Computed values

When electrons in CdBe2Se3 (Fdd2) is calculated with r2SCAN with spin–orbit coupling, the thermoelectric power at 300 K and a carrier density of 1e+18 cm⁻³ is -310 μV K⁻¹, the thermoelectric power at 300 K and a carrier density of 1e+19 cm⁻³ is -141 μV K⁻¹ and the thermoelectric power at 300 K and a carrier density of 1e+20 cm⁻³ is -63 μV K⁻¹.